{"formula": "CaPtP", "sg": "P-6m2", "case": "(11-20) surface, 22.1 Å film", "xc": "hybrid DFT (HSE06)", "calculated energy gap [eV]": 0.00}
{"formula": "Hf3S2SeTe3", "sg": "R3, rhombohedral", "case": "two-dimensional crystal, 1 layer", "xc": "HSEsol", "calculated energy gap [eV]": 0.45}
{"formula": "ZrScGe (001)", "sg": "P4/nmm, tetragonal", "case": "22.5 Å film", "xc": "DFT (r2SCAN)", "calculated energy gap [eV]": 0.00}
{"formula": "MoNb2 (001)", "sg": "I4/mmm, tetragonal", "case": "14.6 Å film", "xc": "DFT-PBEsol", "calculated energy gap [eV]": 0.00}
{"formula": "V2PtSe6", "sg": "C2/m, monoclinic", "case": "two-dimensional crystal, 2 layers", "xc": "HISS", "calculated energy gap [eV]": 0.00}
{"formula": "Zn2HgMgTe2Se2", "sg": "C2, monoclinic", "xc": "hybrid DFT (HSE06)", "calculated energy gap [eV]": 1.78}
{"formula": "CuNiLa2O6 (11-20)", "sg": "R-3, rhombohedral", "case": "10.9 Å film", "xc": "DFT-PBEsol", "calculated energy gap [eV]": 0.00}
{"formula": "PdBr3", "sg": "C2/m, monoclinic", "case": "two-dimensional crystal, 1 layer", "xc": "r²SCAN+D3(BJ)", "calculated energy gap [eV]": 0.00}
{"formula": "TaScO4", "sg": "P2/m, monoclinic", "case": "two-dimensional crystal, 1 layer", "xc": "HISS+SOC", "calculated energy gap [eV]": 5.95}
{"formula": "MgCdZn2Se3S", "sg": "Cm", "xc": "evGW@r²SCAN", "calculated energy gap [eV]": 2.82}
{"formula": "Sc4GeO8", "sg": "C2/m, monoclinic", "xc": "hybrid DFT (HSE06)", "calculated energy gap [eV]": 5.20}
{"formula": "Sc2Rh4Pt2B", "sg": "I4/mmm", "case": "(101) surface, 9.2 Å film", "xc": "hybrid DFT (HSE06)", "calculated energy gap [eV]": 0.00}
{"formula": "BiMgCs (100)", "sg": "P4/nmm, tetragonal", "case": "7.5 Å film", "xc": "HSE12s", "calculated energy gap [eV]": 0.86}
{"formula": "LaCoN3", "sg": "C2/m", "case": "(010) surface, 4.0 Å film", "xc": "HISS", "calculated energy gap [eV]": 1.84}
{"formula": "BiAs3", "sg": "R-3m", "case": "(0001) surface, 3.7 Å film", "xc": "DFT-PBEsol", "calculated energy gap [eV]": 0.77}
{"formula": "Y4LaSe5 (11-20)", "sg": "R-3m, rhombohedral", "case": "6.1 Å film", "xc": "HSEsol", "calculated energy gap [eV]": 0.00}